{"compound": "Zr2Pd3PtSi4", "space_group": "C222, No. 21", "method": "DFT (LDA)", "remark": "doubtful: it includes the strain energy of another functional's geometry", "ZrPt2Si2–ZrPd2Si2 mixing energy (I4/mmm endmembers as reference) [meV/atom]": -7.353}